DFT results

compound  symmetry  case  functional  remark  result
clean ruthenium (0001) surface  -  reaction SiMe3* → SiMe2* + Me* (further dissociation; following SiMe3(NMe2) → SiMe3* + NMe2*; the grafted Si is bonded to three Ru of the surface), 1.01 nm² cell  r2SCAN+rVV10  -  R(Si-C) in the transition-state geometry, bond broken 2.19 Å; lower bound on ν_imag at the transition state 153 cm⁻¹
a-TiO2 with an OH site density of 4.1 sites/nm²  -  inhibitor layer of butanethiol (bound by BuSH + OH* → C4H9S* + H2O), 1.46 nm² cell  rev-vdW-DF2//r2SCAN+rVV10  r2SCAN+rVV10 missed its lab check on layers' densities and losses; one patch of a glass that a learned potential made; the full layer is unfavourable at 200 °C and 100 Pa  differential reaction energy per molecule between coverages of 2 and 2.7 nm⁻² 0.13 eV; differential reaction energy per molecule between coverages of 2.7 and 3.4 nm⁻² 0.43 eV
4H-CSi  P6_3mc, hexagonal  zinc atom occupying a carbon lattice site (ZnC), on the 2b site with 4 Si neighbours at a mean 1.88 Å  HSE06  -  zero-phonon line (ZPL) for hole capture at q = 0 1.62 eV; E_rel (h⁺ capture at q = 0) 0.32 eV; average vibrational quantum for hole capture by a center of charge 0 82 meV; lower bound on the electron–phonon coupling strength (Huang–Rhys S) for hole capture at defect charge 0 3.9; classical nonradiative hole-trapping barrier (defect charge 0 before capture) 1.32 eV; luminescence peak if a centre of charge 0 captures a hole radiatively 1.30 eV
diffusion of the Ni self-interstitial along the (111) twin boundary in MnP-type NiSi  -  -  r2SCAN  not checked against measurements  defect formation energy at the boundary minus that of the same defect in bulk NiSi -1.17 eV
4-layer stack of InSe in AbbA BccB CaaC AccA stacking  -  sites lettered from the bottom, anions in capitals  HSE06 on r2SCAN+rVV10 geometries  not checked against measurements  site-averaged electrostatic potential difference φ_2 − φ_1 (layers indexed bottom to top) 13.7 mV; site-averaged electrostatic potential difference φ_3 − φ_2 (layers indexed bottom to top) -0.1 mV; site-averaged electrostatic potential difference φ_4 − φ_3 (layers indexed bottom to top) -13.2 mV
the reaction SiH2N(CH3)2* → N(CH3)2* + SiH2* on Si-terminated IrSi(011) (axes b < a < c)  -  -  r2SCAN+rVV10//rev-vdW-DF2  the same calculation in rev-vdW-DF2 missed its lab check  activation barrier relative to the adsorbed reactant 0.61 eV
Si2Zr  Cmcm, orthorhombic  Zr_Si–Si_i defect pair, lowest such form found  PBEsol + dilute-defect thermodynamics with r2SCAN vibrations  not checked against measurements  log₁₀ of the thermal-equilibrium defect concentration per lattice site at 400 °C at exact stoichiometry -42.2; lg cd at thermal equilibrium, 400 °C, +0.2 at.% Si off stoichiometry, cd per lattice site -48.6; lg cd at thermal equilibrium, 400 °C, +0.2 at.% Zr off stoichiometry, cd per lattice site -28.3
amorphous InGaZnO4  -  Ga atom (bonded to 4 O; 3.30 Å from the defect) at an O vacancy (charge 0; the missing O was bonded to 3 In and 1 Ga; nearest metals In at 1.8 Å, In at 2.0 Å, In at 2.2 Å, Ga at 2.4 Å and Ga at 3.3 Å)  HSE06 on r2SCAN geometries  such values missed their lab check; a learned potential made the glass  ⁷¹Ga C_Q 21.1 MHz
layer of SiO2 on top of Si3N4  -  N atom (bonded to 3 Si at 1.70 to 1.79 Å; 3.4 Å from the defect's centre; 3.7 Å into the amorphous Si3N4 from the interface) at a Si dangling bond (backed by two N and one O) (charge 0; spin moment 1 μB; 0.7 Å into the amorphous Si3N4 from the interface) in a stack  HSE06 ΔSCF  atoms' shifts narrowly missed their lab check; one small model of the interface; the mean of any spin-split line  EB − ⟨EB⟩ for N 1s (average taken inside the amorphous Si3N4 without the defect) 0.31 eV
vapor-phase elimination of atomic Cl from ZrClI to give ZrI  -  -  ωB97M-V//ωB97X-D3(BJ)  not checked against measurements; a ground state's spin is unsure  dissociation energy at 0 K 5.33 eV
O-vacancy defect near the interface of an amorphous HfO2 film on amorphous Al2O3  -  0.5 Å into the amorphous Al2O3 from interface 2, at a site bonded to 2 Al + 1 Hf  HSE06  one site in one model; this method missed its lab check  isotropic 27Al hyperfine parameter at the most spin-polarized atom in charge state +1 672.3 MHz
the reaction CH2NH* → CHNH* + H* on Al-terminated RuAl(100)  -  -  harmonic transition-state theory on optB88-vdW//rev-vdW-DF2  the same calculation in rev-vdW-DF2 missed its lab check on barriers  decadic logarithm of the forward rate coefficient in s⁻¹ at 200 °C 7.9; decadic logarithm of the forward rate coefficient in s⁻¹ at 300 °C 8.8; decadic logarithm of the forward rate coefficient in s⁻¹ at 400 °C 9.5; lg(k_rev/s⁻¹) at 300 °C, site-normalised, unit coverages 9.4; log10 of the reactive sticking coefficient at 300 °C 0.0
reaction Al(C2H5)2(Cp)* → Al(C2H5)(Cp)* + C2H5* on Al/Co-terminated CoAl(110)  -  -  harmonic transition-state theory on RPBE//rev-vdW-DF2  the program warned about an electronic state  decadic logarithm of the forward rate coefficient in s⁻¹ at 200 °C 12.5; decadic logarithm of the forward rate coefficient in s⁻¹ at 300 °C 12.5; decadic logarithm of the forward rate coefficient in s⁻¹ at 400 °C 12.6; lg(k_rev/s⁻¹) at 300 °C, site-normalised, unit coverages 8.3; log10 of the reactive sticking coefficient at 300 °C -0.7
gaseous BCl(NH2)  -  name: amidochloroboron  r2SCAN-D4//ωB97X-D3(BJ)  not checked against measurements  vertical ionisation energy (VIE) 8.49 eV; AIE 6.97 eV; EA_vert 0.06 eV; electron affinity E(optimized neutral) − E(optimized anion) 0.44 eV; anion VDE 1.02 eV
gas-phase reaction SnCl2(OH)2 → SnCl2(OH) + OH  -  -  r2SCAN-D4//PBE0-D3(BJ)  not checked against measurements  bond dissociation enthalpy (BDE) at 298 K 342.2 kJ/mol
gas-phase abstraction Ru(EtCp)(dmpd) + CH3 → Ru(CH3C(CH2)CHC(CH2)CH2)(EtCp) + CH4  -  dmpd: 2,4-dimethylpentadienyl  transition-state theory with Eckart tunneling on ωB97M-V//ωB97X-D3(BJ)  not checked against measurements  high-pressure-limit log₁₀(reaction efficiency per collision) at 100 °C -9.4; high-pressure-limit log₁₀(reaction efficiency per collision) at 200 °C -8.5; high-pressure-limit log₁₀(reaction efficiency per collision) at 300 °C -7.8; high-pressure-limit log₁₀(reaction efficiency per collision) at 400 °C -7.3
zincblende AlP  -  yttrium atom occupying an aluminum lattice site (YAl)  r2SCAN with HSE06 band edges  a further charge may be stable  only stable charge state 0.00 e
unsupported 8-cation-layer slab model of the (0001) surface of α-Al2O3 (corundum, R-3c)  -  indexed on a 4.8 × 4.8 × 13.0 Å cell, with 1 × (O replaced by 2 F) on each face per 20 Å² cell  one-shot HSE06 on r2SCAN+rVV10 orbitals and geometries  this method missed its lab check; the k-mesh can miss a band edge  IP (bulk VBM, average of both sides) 11.38 eV
3-layer MoS2 with AbA CaC AbA stacking  -  sites lettered from the bottom, anions in capitals  optB86b-vdW  not checked against measurements  vacuum-aligned VBM (upper-side vacuum) -5.598 eV; E_CBM − E_vac (top side) -4.491 eV
(101) surface of α-cristobalite SiO2 with a single-silanol density of 4.9 nm⁻²  -  O atom (in C2H6AlO3; bonded to H and O; donating an H bond to O) of the adsorbed product of the step O-AlMe2* + O3 → O-AlMe(CH2-OOOH)* (earlier: AlMe3 monomer binds at O-H and loses Me as CH4), coverage 0.61 per nm²  HSE06 ΔSCF on r2SCAN+rVV10 geometries  not checked against measurements; the product may have lower forms; less sure, as electrons probably drifted into a level that the hole pulls down  O 1s core-electron binding energy shift (ΔCEBE) relative to O bound to O in an isolated O3 molecule -2.60 eV
amorphous InGaO_x (In/Ga = 1/2)  -  In atom (bonded to 6 O; 2.95 Å from the defect) at interstitial H (charge +1; as a hydroxyl; nearest metals Ga at 2.4 Å, Ga at 2.5 Å, In at 2.6 Å, In at 2.9 Å and In at 3.1 Å)  r2SCAN  not checked against measurements; a learned potential made the glass; without the cell's charged background, about 0.2 eV higher per unit of positive charge; with the core hole its sign may differ  initial-state In 1s binding energy relative to the average for indium in the defect-free film -0.10 eV; In 1s BE shift (initial state only, same atom, defective minus pristine) -0.04 eV
bare Cu(111)  -  reaction [C5H7O2]* + HfI4 → I* + [C5H7O2]HfI3* at a full inhibitor layer of acetylacetone (enol) (bound by Hacac → C5H7O2* + ½ H2; 2.7 per nm²), 1.48 nm² cell, gas at 10 Pa  transition-state theory on optB88-vdW//r2SCAN+rVV10  not checked against measurements; from a constrained structure, not a true saddle; the top may be a constrained point on the way into the layer; with estimated vibrations  activation energy of the reaction from the adsorbed state, from the local Arrhenius slope at 250 °C 0.33 eV; log10[k(250 °C)/s⁻¹] for the adsorbed precursor state reacting 8.9; log10 of the probability of reaction per gas-surface collision at 250 °C -3.8
amorphous Ta2O5 with 4.7 OH per nm²  -  acetylacetone (enol) adsorbed, 1.27 nm² cell  optB88-vdW//r2SCAN+rVV10  not checked against measurements; one patch of a glass that a learned potential made; the slab has a lower form  molecular adsorption energy (negative if bound) -1.46 eV
the reaction SiH4* + F* → SiH3* + HF* on Mo(111)  -  -  harmonic transition-state theory on optB88-vdW//rev-vdW-DF2  the same calculation in rev-vdW-DF2 missed its lab check on barriers; the barrier may be far too high, as the path may not begin at the reactant's lowest pose; probably too high; only an estimate, as no saddle converged  log10 of the forward reaction rate per site in s⁻¹ at unit coverages and 200 °C 6.7; log10 of the forward reaction rate per site in s⁻¹ at unit coverages and 300 °C 7.7; log10 of the forward reaction rate per site in s⁻¹ at unit coverages and 400 °C 8.5; lg(k_rev/s⁻¹) at 300 °C, site-normalised, unit coverages 8.7